Formula; Space group; System; Theory; Remark; Result
LaTiGe; P4/nmm; (100) surface, 4.1 Å film; HSE12s; -; calculated energy gap 0.00 eV
Bi3Pt2Te; P-3, No. 147; P substitutional on Te, 1 in 6; r2SCAN; doubtful; N(E) within ~0.4 eV of E_F 0.471 states/eV per atom
CsBF4 (001); Pnma, No. 62; 11.5 Å film; vdW-DF3-opt1; -; conduction band minimum below the vacuum level 1.30 eV
lautite (CuAsS); -; -; PBEsol; -; calculated energy gap 0.00 eV